Boltzmann equation in r2SCAN, with Ag's mass set to 63.5 predicts that Ag2MgSiTeSe3 (Cm) (temperature: 300, mass of: Ag, mass: 63.5) has a mean lattice thermal conductivity at 300 K by the Boltzmann equation in r2SCAN, with one element's mass changed of 0.90 W/(m K), a lattice thermal conductivity in its best direction at 300 K by the Boltzmann equation in r2SCAN, with one element's mass changed of 1.03 W/(m K), a lattice thermal conductivity in its worst direction at 300 K by the Boltzmann equation in r2SCAN, with one element's mass changed of 0.74 W/(m K), a ratio of the best direction's lattice thermal conductivity to the worst's at 300 K by the Boltzmann equation in r2SCAN, with one element's mass changed of 1.40, a mean lattice thermal conductivity with one isotope of each element at 300 K by the Boltzmann equation in r2SCAN, with one element's mass changed of 0.92 W/(m K) and a mean width of the phonons, as a share of their frequency, at 300 K by the Boltzmann equation in r2SCAN, with one element's mass changed of 5.81 %.